DFT results

the lanthanum cobalt germanide LaCo₂Ge₂ (space group I4/mmm) was studied in r2SCAN, where its density equals 7.70 g/cm³, its energy above competing phases equals -13 meV/atom, its cohesive energy equals 4.77 eV/atom and its states at Fermi level equals 0.64 per eV per atom.
the cesium rhodium arsenide CsRh₂As₂ (space group I4/mmm) was studied in r2SCAN, where its density equals 6.73 g/cm³, its energy above competing phases equals -150 meV/atom and its states at Fermi level equals 0.29 per eV per atom.
Within vdW-DF-cx, chalcopyrite BCuS₂ is found to have a density of 4.11 g/cm³ and an energy above competing phases of -31 meV/atom.
the sodium cadmium telluride Na₆CdTe₄ (space group P4̄2m) was studied in r2SCAN+rVV10, where its density equals 3.55 g/cm³, its energy above competing phases equals 66 meV/atom and its cohesive energy equals 2.59 eV/atom.
Within r2SCAN, the technetium osmium carbide Tc₂OsC (space group P3̄m1) is found to have a density of 13.83 g/cm³, an energy above competing phases of 22 meV/atom, a cohesive energy of 7.12 eV/atom and a states at Fermi level of 0.43 per eV per atom.
Within r2SCAN+rVV10, Ga₂K₂O₇Sb₂ (space group P3̄) is found to have a density of 4.14 g/cm³, an energy above competing phases of -11 meV/atom and a cohesive energy of 4.45 eV/atom.
the barium rhenium nitride Ba₃ReN₃ (space group P6₃/m) was studied in r2SCAN+rVV10, where its density equals 6.49 g/cm³, its energy above competing phases equals 6 meV/atom, its cohesive energy equals 5.03 eV/atom and its states at Fermi level equals 0.57 per eV per atom.
the yttrium rhodium silicide YRh₂Si₂ (space group I4/mmm) was studied in r2SCAN, where its density equals 7.17 g/cm³, its energy above competing phases equals -101 meV/atom, its cohesive energy equals 6.06 eV/atom and its states at Fermi level equals 0.44 per eV per atom.
Sb₅Te₄ (space group P3̄m1) was studied in r2SCAN, where its density equals 6.40 g/cm³, its energy above competing phases equals 63 meV/atom, its cohesive energy equals 2.45 eV/atom and its states at Fermi level equals 0.48 per eV per atom.
Within PBEsol, AlHoOSi (space group P4/nmm) is found to have a density of 5.85 g/cm³ and a states at Fermi level of 0.06 per eV per atom.
the rubidium nickel chloride Rb₂NiCl₆ (space group I4/mmm) was studied in r2SCAN+rVV10, where its density equals 3.27 g/cm³ and its cohesive energy equals 3.00 eV/atom.
When SeZn (F-43m) is measured, the density is 5.26 g/cm³ (cubic) and the cohesive energy is 124.5 kcal/mol. Within r2SCAN, zincblende SeZn (space group F4̄3m) is found to have a density of 5.27 g/cm³, an energy above competing phases of -527 meV/atom and a cohesive energy of 2.85 eV/atom.